Computed values

## Pb2MgZnS4 in Pm, #6, on the lattice of Pb2MgZnSe4
LDA results
remark: doubtful: a control may not isolate what it is meant to, or may not be quite as described
direction-averaged hole mass mh (harmonic mean): 1.256 m_0

## WTiCrC3 in P-6m2, #187, P-6m2 order with 14% unlike pairs
r2SCAN results
mean density of states in a window of roughly ±0.4 eV centred on EF: 0.464 states/eV per atom
spin polarisation near the Fermi level: 18.83 %
largest single-site spin moment (m_max): 0.448 μB
configurational energy (P3m1 ordering taken as zero): -0.274 meV atom⁻¹

## C14H12F4At2N2 in P21/c, #14
optB88-vdW results
theoretical energy band gap: 2.98 eV

## Ga6AlInAs7Sb in Cm, #8, -1% uniaxial strain along [001]
PBEsol results
total energy per atom referenced to zero strain: 0.780 meV atom⁻¹
axial stress under uniaxial loading (tensile positive): -0.994 GPa